DFT results

Crystal, Symmetry, Case, Functional, ⟨ε⊥⟩ [%]
Mn6GaSn, P-6m2, +0.8% uniaxial strain along [0001], PBEsol, -0.144
Pb3ZrNb2O9, P4mm, -0.8% uniaxial strain along [001], PBEsol, 0.218
rutile stannic oxide, No. 136, uniaxial strain ε = +2% along [001], PBEsol, -0.723
Ti2Te3, P-31c, -0.8% uniaxial strain along [0001], r2SCAN, 0.221
SrBaHf2O6, No. 123, uniaxial strain ε = -1.5% along [110], LDA, 0.416
GaAlNAs, No. 156, uniaxial strain ε = +4.5% along [1-100], PBEsol, -1.417
BaFe2S4, No. 87, uniaxial strain ε = -0.5% along [001], LDA, 0.086
TaIrAl2, No. 119, uniaxial strain ε = +2.4% along [110], PBEsol, -0.644